First-principles data

At the TASK level, PbZnHg2S4 (I-42m, tetragonal) shows an electron effective mass of 0.32 m_e.
According to DFT-r2SCAN, LaY3Pd4O10 (Pm, monoclinic) has an electron effective mass of 1.41 m_e.
At the rSCAN level, B3PAsSb (Imm2, orthorhombic) shows an electron effective mass of 0.33 m_e.
At the mTASK level, NbOsAs (F-43m, cubic) shows an electron effective mass of 0.30 m_e.
At the BLYP level, NaLiMg2B2N4 (C222, orthorhombic) shows an electron effective mass of 0.48 m_e.
At the BEEF-vdW level, RbY2InS4 (P-6m2, hexagonal) (remark: doubtful) shows an electron effective mass of 1.85 m_e.
At the DFT (LDA) level, Pb2CdO2ICl (Cm, monoclinic) shows an electron effective mass of 0.42 m_e.
At the DFT-PBEsol level, YLi5F8 (I-4m2, tetragonal) shows an electron effective mass of 0.75 m_e.
At the AK13 level, Ga7P3As2Sb2 (R3m, rhombohedral) (remark: doubtful: the gap is so narrow that the bands may be inverted) shows an electron effective mass of 0.13 m_e.
According to optB88-vdW, SbNTe (P21/c, monoclinic) (remark: doubtful: the cell isn't fully relaxed) has an electron effective mass of 0.74 m_e.
At the DFT-PBEsol level, Be2Zn3CdSe2S2Te2 (P1, triclinic) shows an electron effective mass of 0.16 m_e.
At the DFT-PBEsol level, KNaIn2I3Br (Pm) shows an electron effective mass of 0.36 m_e.